Calculated properties

formula	symmetry	functional	remark	E_form [eV per atom]
La2PdIrGa4	Amm2, No. 38	BEEF-vdW	doubtful: it relaxed to a cell whose proportions differ from the given one's by over 8%	-0.72